First-principles data

m-HfO2 (-111) slab in vacuum (P21/c, 8 cation layers), 4 O replaced by 2 F apiece on each surface per 44 Å² cell
functional: r2SCAN+rVV10
remark: not checked against measurements
surface energy σ (mean of both faces, relative to the crystal and free HF and H2O at 0 K): -1.0 J/m2
energy above the monoclinic bulk (space group P21/c), with HF and H2O referenced to the free molecules at 0 K: -174.0 meV per cation
ΔE_rxn per O exchanged for 2 F (clean-slab reference, HF consumed, H2O formed, negative if favored): -1.718 eV
abs(E_vac(top face) − E_vac(bottom face)): 0.00 eV
ionization potential change ΔI compared with the bare slab (bulk valence band top to vacuum level, both faces averaged): 2.69 eV

free-standing (101) slab of tetragonal (P42/nmc) ZrO2 with 5 cation layers, indices for (a, b, c) = (3.6, 3.6, 5.2) Å, 4 HF(ads) per 45 Å² on each side
functional: one-shot HSE06 on r2SCAN+rVV10 orbitals and geometries
remark: not checked against measurements
surface energy σ (mean of both faces, relative to the crystal and free HF at 0 K): -0.9 J/m2
total energy referenced to the bulk monoclinic (P21/c) crystal and isolated HF molecules at T = 0 K: -151.5 meV per cation
total energy of the corresponding bulk phase relative to the bulk m-phase (P21/c): 96.6 meV per cation
adsorption energy per HF relative to the bare film (negative if favorable): -1.443 eV

a free-standing (010) film of 6 cation layers cut from non-polar orthorhombic (Pbcn) Hf0.5Zr0.5O2, indexed on a 4.9 × 5.7 × 5.2 Å cell, Hf and Zr in alternate planes, with 2 H2O taken up on each face per 26 Å² cell
functional: HSE06 on r2SCAN+rVV10 geometries
remark: the same calculation in r2SCAN+rVV10 missed its lab check; it may have no barrier to the lower form; only metastable
surface energy σ (mean of both faces, relative to the crystal and free H2O at 0 K): 0.0 J/m2
adsorption energy per H2O relative to the bare film (negative if favorable): -1.082 eV